Simulation summary

[PBEsol] TiN (titanium mononitride) [Fm-3m, #225], random distribution of titanium vacancies, 2.9 per 100 lattice sites, or 6% of the Ti sites: closest Ti···Ti contact = 2.81 Å, minimum interatomic distance r_min for Ti-N pairs = 1.95 Å, closest N···N contact = 2.83 Å